{"compound": "near-interfacial As DB site (backed by one In and two Ga) with hydrogen added to it in the Al2O3/In0.5Ga0.5As(110) heterostructure", "system": "1.0-Å depth in In0.5Ga0.5As relative to interface 2, where the lower (110) face of In0.5Ga0.5As meets Al2O3", "method": "TASK", "remark": "one site in one model; shallow levels aren't counted; a lower structure may be missing", "stable charge across the gap of In0.5Ga0.5As [e]": 0.00}